Calculated properties

Compound	Space group	Case	Theory	Remark	⁴⁷Ti Fermi contact term a_iso [MHz]	⁴⁷Ti anisotropic hyperfine coupling b (A∥ = a + 2b) [MHz]
anatase titanium dioxide	I41/amd, tetragonal	vanadium substitutional on titanium, charge -1, spin 1, about C2v symmetry, nucleus: Ti with 6 O at 1.93 to 2.01 Å, 3.0 Å from the atom with the most spin, mean of 2 alike	HSE06	hardly checked against measurements for such a metal	-2.04	-0.15